Calculated properties

According to rev-vdW-DF2, CH2CCH adsorbed on Al/Ir-terminated IrAl(110) has a shortest bond from adsorbate C to surface Ir of 2.07 Å, a shortest bond from adsorbate C to surface Al of 2.29 Å, a longest C-H bond length within the adsorbate of 1.10 Å and a longest C-C bond length within the adsorbate of 1.43 Å.
According to rev-vdW-DF2, Mo(CO)6/Ir(111), clean surface (coverage 0.98 × 10¹⁴ cm⁻², molecular state) (remark: at best metastable, as a reacted form is lower in r2SCAN+rVV10) has a shortest bond from adsorbate C to surface Ir of 1.91 Å.